Within HSE06 on r²SCAN geometries, a Zn atom (neighbours O at 1.92, 1.99 and 2.14 Å; H at 1.66 Å; nearest metal Ga at 2.94 Å; 1.66 Å from the defect) at an O vacancy holding two H (charge 0; as two H on metals; the missing O was bonded to 3 In and 1 Zn; nearest metals Zn at 1.9 Å, In at 2.2 Å, In at 2.2 Å, In at 2.3 Å and Ga at 3.1 Å) in amorphous InGaZnO₄ cooled from the melt at 3 K/ps (remark: such values missed their lab check; a learned potential made the glass) is found to have a nuclear quadrupole coupling constant C_Q of ⁶⁷Zn of 19.3 MHz and an EFG asymmetry parameter η of 0.27.
the gas-phase abstraction Mo(N(CH3)2)4 + H → Mo(CH3NCH2)(N(CH3)2)3 + H2 was studied in transition-state theory with Eckart tunneling on r²SCAN-D4//ωB97X-D3(BJ) (remark: not checked against measurements; in ωB97M-V at 300 °C it's limited by collisions, so only an upper bound; part of the path wasn't followed, so the barrier may be higher; overstated, as the saddle lies below the reactants), where its log₁₀ of the rate coefficient in cm³ molecule⁻¹ s⁻¹ at 100 °C in the high-pressure limit equals -8.7, its log₁₀ of the rate coefficient in cm³ molecule⁻¹ s⁻¹ at 200 °C in the high-pressure limit equals -8.6, its log₁₀ of the rate coefficient in cm³ molecule⁻¹ s⁻¹ at 300 °C in the high-pressure limit equals -8.6 and its log₁₀ of the rate coefficient in cm³ molecule⁻¹ s⁻¹ at 400 °C in the high-pressure limit equals -8.5.